Computed values

Within r²SCAN, amorphous Fe–Si–P (70 at.% Fe, 20 at.% Si and 10 at.% P) (remark: a learned potential made the glass) is found to have a density of 6.736 g/cm³, a mean coordination of 12.0, a mean bond length of 2.548 Å and a formation energy of -0.124 eV/atom.
Within HSE, amorphous Ge₀.₀₆As₀.₂₄Se₀.₇ (remark: a learned potential made the glass) is found to have a calculated gap without tail states of 2.17 eV.
Within r2SCAN+rVV10, melt-quenched amorphous (Ta₂O₅)₀.₄₂(Nb₂O₅)₀.₂₆₁(HfO₂)₀.₃₁₉ (remark: a learned potential made the glass) is found to have a density of 6.667 g/cm³, a Young's modulus of 80.3 GPa, a mean coordination of the cations of 5.81, a mean bond length of 1.989 Å and a formation energy of -3.07 eV/atom.
amorphous Si₀.₉Y₀.₁O₁.₉₅ was studied in r2SCAN with HSE06's shift (remark: a learned potential made the glass), where its calculated Tauc gap equals 6.63 eV and its refractive index at 633 nm equals 1.521.
Within r²SCAN, amorphous Sn₀.₅₂Zn₀.₄₃In₀.₀₅O₁.₅₅ (remark: a learned potential made the glass) is found to have a static dielectric constant of 14.4.
amorphous Y₀.₄₆Zr₀.₃Ta₀.₂₄O₁.₈₉ was studied in r2SCAN with HSE06's shift (remark: a learned potential made the glass), where its calculated Tauc gap equals 5.08 eV and its refractive index at 633 nm equals 2.072.
Within r2SCAN with HSE06's shift, amorphous Ta₀.₄₈Hf₀.₂₉Mg₀.₂₃O₂.₀₁ (remark: a learned potential made the glass) is found to have a calculated Tauc gap of 4.82 eV and a refractive index at 633 nm of 2.058.
Within r2SCAN with HSE06's shift, amorphous Ge₀.₃₂Te₀.₆₈ (remark: a learned potential made the glass) is found to have a refractive index at 1550 nm of 4.735.
amorphous Si₀.₅₆Ba₀.₂₃Ge₀.₂₁O₁.₇₇ was studied in r2SCAN+rVV10 (remark: a learned potential made the glass), where its density equals 3.587 g/cm³, its Young's modulus equals 56.7 GPa, its mean coordination of the cations equals 4.83, its mean bond length equals 2.062 Å and its formation energy equals -2.79 eV/atom.
amorphous In71Ga19Si10 oxide was studied in r²SCAN (remark: a learned potential made the glass), where its static dielectric constant equals 13.5.
Within r2SCAN with HSE06's shift, amorphous Si oxynitride with 29% N (remark: a learned potential made the glass) is found to have a calculated Tauc gap of 5.09 eV and a refractive index at 633 nm of 1.622.
Within r2SCAN+D3, amorphous Ga₀.₀₆Ge₀.₁As₀.₀₆Te₀.₀₈₆Se₀.₆₉₄ (remark: a learned potential made the glass) is found to have a calculated gap without tail states of 1.33 eV.
Within r2SCAN with HSE06's shift, amorphous HfAlOxNy (Hf:Al = 55:45, O:N = 66:34) (remark: a learned potential made the glass) is found to have a calculated Tauc gap of 3.82 eV and a refractive index at 633 nm of 2.158.
amorphous Ta₀.₆₅La₀.₃₅O₂.₁₅ was studied in r²SCAN (remark: a learned potential made the glass), where its static dielectric constant equals 18.5.
amorphous Sb9S75Se16 was studied in r2SCAN+rVV10 (remark: a learned potential made the glass), where its density equals 2.849 g/cm³, its Young's modulus equals 13.5 GPa, its mean bond length equals 2.222 Å and its formation energy equals 0.0483 eV/atom.
Within r2SCAN+rVV10, amorphous Si63Y37 oxynitride with 17% N (remark: a learned potential made the glass) is found to have a density of 3.621 g/cm³, a Young's modulus of 98.8 GPa, a mean coordination of the cations of 4.86, a mean bond length of 1.980 Å and a formation energy of -2.96 eV/atom.
Within r2SCAN with HSE06's shift, amorphous Zn₀.₅₇Sn₀.₄₃O₁.₄₃ (remark: a learned potential made the glass) is found to have a refractive index at 633 nm of 2.074.
melt-quenched amorphous (Ta₂O₅)₀.₄₂₉(WO₃)₀.₄₁₄(TiO₂)₀.₁₅₇ was studied in r2SCAN with HSE06's shift (remark: a learned potential made the glass), where its calculated Tauc gap equals 4.09 eV and its refractive index at 633 nm equals 2.043.
amorphous Si92Mg8 oxynitride with 20% N was studied in r²SCAN (remark: a learned potential made the glass), where its static dielectric constant equals 5.31.
amorphous B₀.₄₄Ca₀.₃Al₀.₂₆O₁.₃₅ was studied in r2SCAN with HSE06's shift (remark: a learned potential made the glass), where its calculated Tauc gap equals 6.56 eV and its refractive index at 633 nm equals 1.625.
amorphous Ge₀.₂₁As₀.₂₁Se₀.₃S₀.₂₈ was studied in r2SCAN+rVV10 (remark: a learned potential made the glass), where its density equals 3.743 g/cm³, its Young's modulus equals 18.2 GPa, its mean coordination equals 2.63, its mean bond length equals 2.344 Å and its formation energy equals -0.165 eV/atom.
amorphous Ta₀.₅₄Si₀.₁Te₀.₃₆O₂.₂₇ was studied in r²SCAN (remark: a learned potential made the glass), where its static dielectric constant equals 16.9.
amorphous AlBOxNy (Al:B = 57:43, O:N = 73:27) was studied in r2SCAN+rVV10 (remark: a learned potential made the glass), where its density equals 2.696 g/cm³, its Young's modulus equals 133 GPa, its mean coordination of the cations equals 3.84, its mean bond length equals 1.695 Å and its formation energy equals -2.39 eV/atom.
Within r2SCAN+rVV10, amorphous Al₀.₆Si₀.₂₈B₀.₁₂O₁.₆₄ (remark: a learned potential made the glass) is found to have a density of 2.753 g/cm³, a Young's modulus of 107 GPa, a mean coordination of the cations of 4.19, a mean bond length of 1.721 Å and a formation energy of -3.03 eV/atom.
Within r2SCAN with HSE06's shift, amorphous HfAlOxNy (Hf:Al = 58:42, O:N = 65:35) (remark: a learned potential made the glass) is found to have a calculated Tauc gap of 3.84 eV and a refractive index at 633 nm of 2.181.
amorphous Si₀.₆₈P₀.₂₅Zn₀.₀₇O₂.₀₅₅ was studied in r2SCAN+rVV10 (remark: a learned potential made the glass), where its density equals 2.383 g/cm³, its Young's modulus equals 53.4 GPa, its mean coordination of the cations equals 3.99, its mean bond length equals 1.623 Å and its formation energy equals -2.70 eV/atom.
amorphous Zn79Ga21 oxide was studied in r²SCAN (remark: a learned potential made the glass), where its static dielectric constant equals 12.2.
amorphous La₀.₆₉Hf₀.₂₆Zr₀.₀₅O₁.₆₅₅ was studied in r²SCAN (remark: a learned potential made the glass), where its static dielectric constant equals 22.2.
Within r²SCAN, amorphous Co59Fe27B14 (remark: a learned potential made the glass) is found to have a density of 8.167 g/cm³, a mean coordination of 12.4, a mean bond length of 2.462 Å and a formation energy of 0.0321 eV/atom.
Within r2SCAN+rVV10, amorphous Ge₀.₁₂Sb₀.₃Te₀.₅₈ (remark: a learned potential made the glass) is found to have a density of 5.748 g/cm³, a Young's modulus of 21.1 GPa, a mean coordination of 2.74, a mean bond length of 2.854 Å and a formation energy of 0.0187 eV/atom.
Within r2SCAN+rVV10, amorphous Zn₀.₇₅W₀.₁₄Si₀.₁₁O₁.₃₉ (remark: a learned potential made the glass) is found to have a density of 5.599 g/cm³, a Young's modulus of 79.4 GPa, a mean coordination of the cations of 4.39, a mean bond length of 1.929 Å and a formation energy of -1.93 eV/atom.
amorphous Ta67Si33 oxide was studied in r²SCAN (remark: a learned potential made the glass), where its static dielectric constant equals 11.4.